DFT results

When the ordered Mg0.25Cd0.25Zn0.5O(11-20) surface in P3m1 (6.5 Å slab) is calculated with SevenNet-l3i5 (machine-learned potential), the E_surf is 0.82 J m⁻².